Calculated properties

* Cl₄Gd₂S (space group C2/c, #15): r2SCAN Vzz at the Gd nucleus 10.2 ×10²¹ V/m², EFG asymmetry parameter η at the Gd site 0.82, magnitude of the Gd quadrupole coupling constant 314 MHz, frequency of the uppermost Gd NQR line 173 MHz, Vzz at the S nucleus 1.74 ×10²¹ V/m², EFG asymmetry parameter η at the S site 0.24
* K₂Mg(CO₃)₂·4H₂O (space group P2₁/c, #14): r2SCAN+rVV10 shifted to the HSE06 gap refractive index extrapolated to infinite wavelength 1.51, optical permittivity ε_opt 2.29, refractive index at 589 nm 1.52, optical birefringence (λ → ∞) 0.056, optical birefringence at 589 nm 0.058, Abbe number Vd 77 [expt.: refractive index 1.485 (baylissite, at 589 nm)]
* Br₂FGd (space group P6₃/mmc, #194): r2SCAN+rVV10 average net Bader charge per Gd atom 2.15 e, average net Bader charge per Br atom -0.66 e, average net Bader charge per F atom -0.82 e
* SrCr2SnO6 (space group R3): r2SCAN+U average net Bader charge per Sr atom 1.61 e, average net Bader charge per Cr atom 1.87 e, average net Bader charge per Sn atom 2.47 e, average net Bader charge per O atom -1.30 e
* Ag₄AlLa₂Zn₃ (space group P4̄m2, #115): r2SCAN density of states at the Fermi level 0.71 per eV per atom
* Ni₂Sc₂Y (space group P4/mbm, #127): r2SCAN plasma frequency ωp 2.54 eV, root-mean-square Fermi velocity 2.22 ×10⁵ m/s, resistivity–mean free path product (ρλ) 19.0 ×10⁻¹⁶ Ω m², ωp,min 2.09 eV, maximum plasma frequency 3.25 eV, resistivity–mean free path product along the best axis 12.8 ×10⁻¹⁶ Ω m²
* AgAuBaGa₂ (space group Imm2, #44): r2SCAN elastic stiffness constant C11 104 GPa, elastic stiffness constant C12 34.5 GPa, elastic stiffness constant C13 52.9 GPa, elastic stiffness constant C22 91.0 GPa, elastic stiffness constant C23 53.9 GPa, elastic stiffness constant C33 84.5 GPa
* Mg₂O₈OsPu (space group Cmmm, #65): r2SCAN magnetic moment 0.00 μB/atom
* K3NbTe2S2 (space group Fmm2): r2SCAN+rVV10 shifted to the HSE06 gap calculated excess of the optical onset over the energy gap 0.02 eV, energy at which direct absorption first reaches 10 per micrometre 2.69 eV, direct absorption coefficient at 589 nm 1.8 per μm, maximum theoretical PV efficiency for a 0.5-micrometer-thick absorber (direct absorption only) 20.9 %
* Ge₂PtRh (space group Pmn2₁, #31): r2SCAN plasma frequency ωp 3.84 eV, root-mean-square Fermi velocity 7.94 ×10⁵ m/s, resistivity–mean free path product (ρλ) 26.9 ×10⁻¹⁶ Ω m², ωp,min 2.72 eV, maximum plasma frequency 5.24 eV, resistivity–mean free path product along the best axis 14.7 ×10⁻¹⁶ Ω m²
* CdCu₂GeSe₂Te₂ (space group Fmm2, #42): r2SCAN+rVV10 number of electrons in occupied 4p states per Ge atom 2.3, number of electrons in occupied 5s states per Te atom 1.8, mean energy of the filled tellurium 5s states measured from the Fermi level -11.82 eV, number of electrons in occupied 5p states per Te atom 4.6, mean energy of the filled tellurium 5p states measured from the Fermi level -3.31 eV, number of electrons in occupied 4p states per Se atom 4.7
* HfS₃Sn (space group Pnma, #62): r2SCAN+rVV10 Vzz at the Hf nucleus -2.88 ×10²¹ V/m², EFG asymmetry parameter η at the Hf site 0.35, magnitude of the Hf quadrupole coupling constant 234 MHz, frequency of the uppermost Hf NQR line 49.6 MHz, Vzz at the Sn nucleus -12.5 ×10²¹ V/m², EFG asymmetry parameter η at the Sn site 0.65
* ClLuTe (space group Pmmn, #59): r2SCAN+rVV10 shifted to the HSE06 gap refractive index for 589 nm light polarised parallel to the a-axis 2.58, refractive index along the b axis at 589 nm 2.88, refractive index for 589 nm light polarised parallel to the c-axis 2.31
* MgCoGe2O6 (space group P-1): r2SCAN+U band-gap shift per unit pressure -5.1 meV/GPa, calculated ∂Eg/∂(ln V) 0.65 eV, calculated volume deformation potential of the minimum direct band gap 0.28 eV, slope of ln(magnetic moment) vs. ln(volume) 0.01, K 129 GPa
* ClF₄Pu₂ (space group R3̄m, #166): r2SCAN+U perceptual lightness L* 38, a* value 0.00, CIELAB yellow-blue coordinate b* -3, CIELAB chroma C* 3
* ThTa2O7 (space group C2/m): r2SCAN electron effective mass me* along the b direction 0.41 m_e, effective electron mass at 2° to the c direction 1.4 m_e, effective electron mass at 2° to the a* axis 38 m_e